Calculated properties

According to PBE+D3(BJ), monoclinic Se5 Te3 Ti4 in Pm has a calculated band gap of 0.0 eV.

According to GGA-PBEsol, IrRhCo2 in R-3m has a lattice constant a of 2.620 Å, a lattice constant c of 25.00 Å, a density of 13.84 g/cm³, a mean distance to the nearest neighbour of 2.572 Å, a shortest distance from Rh to its first shell of neighbours of 2.570 Å and a longest distance from Rh to its first shell of neighbours of 2.620 Å.